DFT results

PET-OMat-S (machine-learned potential) predicts that HfZrSbAs [P3m1, No. 156] has a bulk modulus of 110 GPa.

PBEsol gives Bi2CF2 [P-3m1] (on the lattice of Y2CF2) a bulk modulus of 183 GPa.